Simulation summary

ωB97X-D3(BJ) predicts that gaseous MoCl4(PMe3)2 (name: tetrachlorobis(trimethylphosphine)molybdenum) has a Hirshfeld spin population on each trimethylphosphine ligand of 0.05.